Calculated properties

r2SCAN on HSE06 geometries predicts that Ge on Al's site next to Zr on Al's site in wurtzite AlN (space group P63mc) (charge -1, spin 1/2, about Cs symmetry, nucleus: N with 3 Al at 1.86 to 1.90 Å and 1 Ge at 2.00 Å, 2.95 Å from the atom with the most spin) has a quadrupolar coupling constant CQ for nitrogen-14 of 0.91 MHz and an atomic spin population (Voronoi partitioning) of 0.031 electrons.

PBE0-D3(BJ)/SMD//B3LYP-D4 predicts that wet-etch hydrolysis of the Si-O bond of Si(CH2CH2CF3)(OH)2-OSiH3 by water with H3PO4 as helper (cluster stand-in for a low-k film or silane monolayer) (3 further explicit waters, etchant at 1 mol/L, associative path) (remark: this method missed its lab check) has a Gibbs free energy of association of the separated reactants into the reactant complex at 25 °C of 28.1 kJ mol⁻¹, a Gibbs free energy of the first intermediate (adduct) relative to the separated reactants at 25 °C of 77.0 kJ mol⁻¹, a ΔG of the second intermediate vs. separated reactants (adduct, 25 °C) of 91.3 kJ mol⁻¹, a relative Gibbs energy of TS3 (Si-O scission and H transfer, 25 °C, separated reactants = 0) of 90.5 kJ mol⁻¹ and a ΔG of the product complex vs. separated reactants (25 °C) of 39.9 kJ mol⁻¹.

DFT-r2SCAN predicts that an O atom (bonded to 1 In and 2 Ga; to 1 In, 2 Ga and 1 Zn without the defect; 3.91 Å from the defect) at an O vacancy (charge +2; the missing O was bonded to 2 Ga and 1 Zn; nearest metals Ga at 2.0 Å, Ga at 2.3 Å, Ga at 2.6 Å, Zn at 2.7 Å and In at 3.4 Å) in amorphous In-Ga-Zn-O (In:Ga:Zn = 1:4:1) (remark: such values missed their lab check; a learned potential made the glass; includes a lasting rearrangement of the glass) has a NQCC C_Q for ¹⁷O of 4.28 MHz and an EFG tensor asymmetry of 0.46.

LAK with a full core hole on r2SCAN geometries gives an O atom (neighbours Zn at 1.99 Å (which has 3 O), In at 2.13 Å (5 O), In at 2.25 Å (6 O), In at 2.41 Å (5 O); 2.51 Å from the defect) at an O vacancy (charge 0; the missing O was bonded to 2 In and 2 Zn; nearest metals Zn at 1.6 Å, Zn at 1.7 Å, In at 2.0 Å, In at 2.3 Å and Ga at 3.3 Å) in amorphous In-Ga-Zn-O (In:Ga:Zn = 5:1:3) (1 eV broadening, energy scale calibrated to ZnO's measured peak) (remark: not checked against measurements; a learned potential made the glass; the structure isn't a minimum in HSE06) an O K-edge XAS peak cross-section (1st of 2 peaks) of 0.72 Mb and a σ_peak (O K-edge, 2nd of 2 peaks) of 0.89 Mb.

r2SCAN ΔSCF on r2SCAN+rVV10 geometries predicts that a C atom (in C2H5; bonded to 3 H and C) of the adsorbed product of the step ZnEt2 → ZnEt* + Et* on bare TiN(100) surface (coverage 0.86 per nm²) (remark: not checked against measurements; the product may have lower forms) has a ΔBE (C 1s, adsorbate-free surface WF added) vs. C bonded to 3 H and C in DEZn gas of -2.67 eV, an initial-state part of the C 1s shift (relative to C bonded to 3 H and C in gaseous ZnEt2, after adding the adsorbate-free surface's work function) of -0.60 eV and a final-state (screening) part of the C 1s shift (relative to C bonded to 3 H and C in gaseous ZnEt2, after adding the adsorbate-free surface's work function) of -2.07 eV.

DFT-PBEsol gives a rutile TiO2/ZrO2 (100) superlattice (7 and 1 cation planes in turn, stress-free, space group P2, the ideal rutile cell's axes, single domain at 0 K and fixed strain) (remark: the same calculation in r2SCAN+rVV10 missed its lab check; the rutile cell can't hold a distortion that may lower it; functionals disagree on whether it's polar; the cell is polar, so this may be a frozen ferroelectric's response; undoped rutile TiO2 comes out much too soft) a mean static relative permittivity of 159, a total (electronic + ionic) out-of-plane dielectric constant of 129, an εa(0) of 129, a b-axis static dielectric constant of 154 and a static dielectric tensor component εcc of 193.

optB88-vdW//rev-vdW-DF2 predicts that the reaction Cu(cod)* → Cu(cyclo[CH2CH2CHCHCH2CHCHCH])* + H* on Al/Cu-terminated η2-CuAl(001) (axes b < c < a) (cod: 1,5-cyclooctadiene) (remark: this method puts whole depositions too far uphill) has an energy change of the surface reaction, each species adsorbed on its own of 0.30 eV.

DFT-HSE06 gives a silicon-site vacancy next to a nitrogen-on-carbon substitution in 3C-silicon carbide (space group F-43m, #216) (3C polytype, charge -1, spin 1, about C3v symmetry, nucleus: Si with 4 C at 1.88 to 1.89 Å, 4.66 Å from the atom with the most spin, mean of 6 alike) (remark: the isotropic part lacks core polarization) a ²⁹Si Fermi contact term of -1.59 MHz and a ²⁹Si dipolar hyperfine coupling T (A∥ = a_iso + 2T) of -0.43 MHz.

DFT-HSE06 gives a Ga vacancy near the interface of SiO2 on polar GaN (3.9 Å into the GaN from interface 2, the N face, (000-1), of GaN against SiO2, at a site bonded to 4 N, Fermi level at the VBM of GaN, against α-Ga) (remark: one site in one model; not converged with the cell's size; an unsure charge correction; a hybrid's energy for a metal is a doubtful reference; not checked against measurements) a defect formation energy in charge state -3 of 12.91 eV.

HSE06 ΔSCF on r2SCAN geometries gives a Zn atom (with a share of the trapped electrons; neighbours O at 2.05, 2.05 and 2.09 Å; nearest metal Ga at 2.54 Å; 2.11 Å from the defect) at an O vacancy holding one H (charge -1; as H on metal; the missing O was bonded to 2 Ga and 2 Zn; nearest metals Ga at 1.8 Å, Zn at 2.1 Å, Zn at 2.1 Å, Ga at 2.4 Å and Ga at 3.3 Å) in amorphous Ga-Zn-O with Ga:Zn = 2:1 (remark: not checked against measurements; a learned potential made the glass; metals trap two of the electrons; includes a lasting rearrangement of the glass; without the cell's charged background, about 0.2 eV higher per unit of positive charge) a Zn 2p core-level binding energy shift relative to the Zn average in the defect-free film of -0.02 eV.

G0W0@ωB97X-D3(BJ)//ωB97X-D3(BJ) gives gaseous InMe2(NMe3) (name: dimethyl(trimethylamine)indium) (remark: not checked against measurements) a binding energy of occupied level 1 counted down from the HOMO, degenerate levels counted once of 6.0 eV, a binding energy of occupied level 2 counted down from the HOMO, degenerate levels counted once of 8.4 eV, a binding energy of occupied level 3 counted down from the HOMO, degenerate levels counted once of 8.8 eV, a binding energy of occupied level 4 counted down from the HOMO, degenerate levels counted once of 9.6 eV, a binding energy of occupied level 5 counted down from the HOMO, degenerate levels counted once of 9.8 eV and a binding energy of occupied level 6 counted down from the HOMO, degenerate levels counted once of 11.8 eV.

r2SCAN+rVV10 predicts that polar Pca2₁ ZrO2 containing Zn on 3.12% of cation sites together with compensating O-site vacancies on 1.56% of O sites ((001) film at -2% biaxial strain, one quasi-random Zr31ZnO63 cell, uniform polarization reversal with oxygen crossing the cation planes, through Pbcm) has a transition-state cell volume normalised by the number of cation sites of 32.67 Å3 and a theoretical bandgap (at the transition state) of 3.78 eV.

LAK with a full core hole on r2SCAN geometries gives an O atom (neighbours Zn at 1.95 Å (which has 4 O), Zn at 1.98 Å (4 O), In at 2.13 Å (5 O), In at 2.28 Å (5 O); 2.48 Å from the defect) at an O vacancy (charge 0; the missing O was bonded to 2 In and 2 Zn; nearest metals Zn at 1.7 Å, In at 1.9 Å, In at 2.3 Å, Zn at 2.3 Å and Zn at 2.9 Å) in amorphous In-Zn-O with In:Zn = 1:5 (1 eV broadening, energy scale calibrated to ZnO's measured peak) (remark: not checked against measurements; a learned potential made the glass; it may ionize in a larger cell) an O K-edge XAS peak cross-section (1st of 2 peaks) of 1.07 Mb and a σ_peak (O K-edge, 2nd of 2 peaks) of 0.43 Mb.

optB88-vdW//rev-vdW-DF2 gives the reaction Si2H6* → 2 SiH3* on Si-terminated NbSi2(10-12) precovered with 7.8 CH3O per nm² (1.53 nm² cell) (remark: the same calculation in rev-vdW-DF2 missed its lab check on clean surfaces' barriers; the surface itself rearranges; the layer rearranges into a higher form than its reference, and a lower one may exist; the barrier may be too low, as DFT didn't follow the whole path) an activation barrier for the back reaction starting from separately adsorbed products of 2.21 eV.

optB88-vdW//rev-vdW-DF2 predicts that the reaction Mo(CH2CHCH2)Cp(CO)2* + O* → MoCp(CO)2* + CH2CH(CH2)O* on Mo(110) precovered with 9.1 O per nm² (1.75 nm² cell) (remark: the same calculation in rev-vdW-DF2 missed its lab check on clean surfaces' barriers; the barrier may be too high, as the path starts above the reactants' lowest state; the layer rearranges into a higher form than its reference, and a lower one may exist; the barrier may be too low, as DFT didn't follow the whole path; DFT didn't follow the whole path) has a ΔE‡ from the separately adsorbed reactants of 1.86 eV.

DD-RSH-CAM predicts that a vanadium-on-boron substitution in zinc blende boron phosphide (space group F-43m, #216) (remark: this method missed its lab check) has an only stable charge state of 0.00 e.